Calculated properties

With r2SCAN+rVV10, we obtain for Al7SbSi16O42(O2)3 in P1 a bulk modulus K of 58 GPa.
With r²SCAN, we obtain for the calcium aluminum germanide Ca2Al2Ge3 in C2/m a bulk modulus K of 56 GPa.
Calculations on Cu3NbSe2S2 in Cmm2 with r²SCAN yield a bulk modulus K of 41 GPa.
Calculations on Sr(PF6)2 (strontium hexafluorophosphate) in P-4m2 with r2SCAN+rVV10 yield a bulk modulus K of 18 GPa.
Calculations on SrHf7O15 in P-1 with r²SCAN yield a bulk modulus K of 166 GPa.
Calculations on the lanthanum telluride La5Te7 in C2/m with r2SCAN+rVV10 yield a bulk modulus K of 48 GPa.
With r2SCAN+rVV10, we obtain for the barium gallium iodide BaGa2I6 in R3 a bulk modulus K of 9 GPa.
With LDA, we obtain for La2Cu2Ag in Cmmm a bulk modulus K of 71 GPa.
Calculations on LaCuZn in P-62m with r²SCAN yield a bulk modulus K of 60 GPa.
With r2SCAN+rVV10, we obtain for KBiP2S6 in P21 a bulk modulus K of 23 GPa.
With r²SCAN, we obtain for the hafnium zirconium oxide Hf2Zr2O in C2/m a bulk modulus K of 136 GPa.
Calculations on Rh2SnGe in P21 with r²SCAN yield a bulk modulus K of 125 GPa.